Computed values

r²SCAN predicts that Ba2Au3Sn in Pmm2 has a real part of the dielectric function at 633 nm of -2.6 and an imaginary part of the relative permittivity at 633 nm of 12.
r²SCAN gives LaGdS2 in R-3m a real part of the dielectric function at 633 nm of -4.6 and an imaginary part of the relative permittivity at 633 nm of 2.8.